Calculated properties

Compound  System  Functional  Remark  Oxygen-lanthanum distance in the transition-state geometry, for the bond that forms [angstrom]  Hydrogen-fluorine distance in the transition-state geometry, for the bond that forms [angstrom]  Interatomic H-O distance in the activated complex (bond cleaved by the reaction) [angstrom]  F–La distance at the saddle point, shorter of two bonds broken by the reaction [angstrom]  F-La interatomic distance at the saddle point, longer of two bonds the reaction breaks [angstrom]  ν_imag of the transition state (lower bound) [cm⁻¹]
LaF3(0001)  ligand transfer F* + Hhfac → hfac* + HF, which hands hfac to a top La atom (originally bonded to 9 F), A = 1.33 nm² per surface cell  r2SCAN+rVV10  the saddle may be that of another motion  2.52  0.94  2.34  2.57  4.97  127